{"formula": "clean W(110)", "case": "surface W atom (bonded to 10 W, and to 2 Si of the adsorbate; 0.1 Å above the adsorbate-free surface's top heavy atom) beside reacted Si2H6 (split into 2 × SiH3 (on W)), coverage 0.88 per nm²", "xc": "PBEsol ΔSCF on r2SCAN+rVV10 geometries", "remark": "its lab check passed, but had no case like this; other products may be lower", "W 4f7/2 XPS peak position on a Fermi-referenced binding-energy scale calibrated with one measured line [eV]": 31.11, "XPS chemical shift of W 4f7/2 from the substrate component [eV]": -0.28}